unsupported 2-cation-layer ZrO2 (-111) slab cleaved from the monoclinic P21/c phase, with 4 adsorbed H2O per face in a 44 Å² surface unit cell | one-shot HSE06 on r²SCAN+rVV10 orbitals and geometries (remark: not checked against measurements) | E − E_ref (ref.: bulk monoclinic P21/c with isolated H2O at 0 K) -201.7 meV per cation
substrate-free Hf0.5Zr0.5O2 film 5 cation layers thick, cut parallel to the (111) plane of the non-polar Pbcn crystal, 4.9 x 5.7 x 5.2 Å reference cell for hkl, interleaved Hf and Zr planes, top and bottom surfaces each with 4 H2O adsorbed per 48 Å² cell | r²SCAN on r²SCAN+rVV10 geometries (remark: not checked against measurements) | E − E_ref (ref.: bulk monoclinic P21/c with isolated H2O at 0 K) 7.7 meV per cation | energy of the parent bulk crystal relative to the bulk monoclinic (P21/c) phase 107.4 meV per cation
substrate-free HfO2 film 6 cation layers thick, cut parallel to the (100) plane of the non-polar Pbcn crystal, planes indexed using lattice constants 4.9, 5.7, 5.2 Å, after adsorption of 2 H2O on each face of the 30 Å² cell | one-shot HSE06 on r²SCAN+rVV10 orbitals and geometries (remark: not checked against measurements) | E − E_ref (ref.: bulk monoclinic P21/c with isolated H2O at 0 K) 64.3 meV per cation | energy of the parent bulk crystal relative to the bulk monoclinic (P21/c) phase 65.4 meV per cation